## cristobalite-type BAsO4
HSE06, on the structure from r²SCAN results
high-frequency dielectric constant (HSE06): 2.76

## Zr2B (R-3m)
G₀W₀@r²SCAN results
inelastic lifetime τ of 2 eV electrons in the G0W0 approximation: 4.4 fs
G0W0 electron inelastic scattering length at 2 eV: 1.6 nm
G0W0 electron inelastic scattering length at 5 eV: 0.5 nm
hot-hole lifetime at 2 eV (G0W0): 3.4 fs
inelastic scattering length of holes at 2 eV in the G0W0 approximation: 1.1 nm

## Sr2Cu2ZrS5 (C2/m)
r2SCAN results
phonon thermal conductivity κph in the direction where it is highest, from the Boltzmann equation with r2SCAN at 300 K: 3.04 W/m-K

## MgZn3Se4 (I-42m)
DD-RSH-CAM with spin-orbit coupling results
calculated E_gap: 3.24 eV

## Ti3Fe5P4 (Pm)
r2SCAN results
ρ_calc: 6.22 g/cm³
energy relative to competing phases: 27 meV atom⁻¹
atomization energy per atom: 5.05 eV per atom
density of states at the Fermi level: 0.42 per eV per atom

## YMg4Pd (Pmma), (2 0 1) face
r2SCAN results
workfunction: 3.36 eV

## ScMo2O6 (P2_1/c)
Boltzmann equation in r²SCAN results
fraction of the phonon thermal conductivity carried by interband tunneling at 300 K (r2SCAN BTE): 4.79 %
average phonon broadening relative to mode frequency at 300 K from the BTE with the r2SCAN functional: 1.59 %

## Fe3Co2 (I4/mmm)
r2SCAN results
highest magnetic moment on any atom: 3.07 μB
saturation magnetization: 2.50 T
Fermi-level spin polarization magnitude: 21 %
FM stabilisation energy against the most favourable competing order: 181 meV per magnetic atom
expt.: Fe3Co2 (Im-3m): saturation magnetisation 2.45 T (film, electrodeposited with 3 g/L reducer additive, unannealed, under 0.8% boron, VSM)

## TlBS2 (R-3m)
HSE06 results
calculated min. direct gap: 2.61 eV
calculated band-gap energy (incl. SOC): 2.34 eV

## body-centered cubic As
r²SCAN, with independent particles results
film extinction coefficient at 193 nm: 2.29
thin-film refractive index (n) at λ = 193 nm: 0.73

## ZrTi5N4 (C2/m)
r2SCAN results
shear modulus of elasticity: 120.3 GPa
Young's modulus of elasticity: 304 GPa

## Sr3As4O12 (Im-3m)
r²SCAN, from the Fermi surface results
average Drude plasma frequency: 3.63 eV

## CdGaSbTe (R3m), temperature: 300
HSE06 results
largest eigenvalue of the κl tensor at 300 K (HSE06 + BTE): 8.57 W/m-K
directionally averaged lattice thermal conductivity κL of the isotopically pure crystal at 300 K from the HSE06 phonon BTE: 8.19 W/m-K
relative contribution of four-phonon processes to the scattering of heat-carrying modes at 300 K, from the Boltzmann transport equation with HSE06: 18.8 %
κ-weighted median phonon MFP (HSE06, BTE, 300 K): 65.4 nm
κ_lat (a axis, 300 K, HSE06 BTE): 8.57 W/m-K
κL along b at 300 K (BTE, HSE06): 8.57 W/m-K

## NaPN2 (I-42d), temperature: 300, mass of: Na, mass: 6.9
Boltzmann equation in PET-MAD, on a structure that the potential relaxed and DFT didn't, with Na's mass set to 6.9 results
wave-like tunneling fraction of κL at 300 K from the Boltzmann transport equation with a machine learning potential and one element's atomic mass altered: 1.98 %
4ph share of the total scattering rate of heat-carrying phonons at 300 K (phonon BTE with an ML potential, mass substitution on one element): 9.1 %
Λ50 at 300 K (phonon BTE, MLIP, mass of one element changed): 50.1 nm
a-axis lattice thermal conductivity at 300 K (BTE, machine-learned potential, atomic mass of one element modified): 25.37 W/m-K
κL along b at 300 K (BTE, MLIP, one element's mass modified): 25.37 W/m-K
lattice thermal conductivity along the c axis at 300 K (BTE, machine-learning potential) with the atomic mass of one element changed: 17.74 W/m-K

## YCr(BO3)2 (R-3), (10-14) surface
r2SCAN results
ionisation energy: 5.75 eV

## K3Ta(O2)4 (I-42m)
r2SCAN results
electron effective mass m*: 1.72 m₀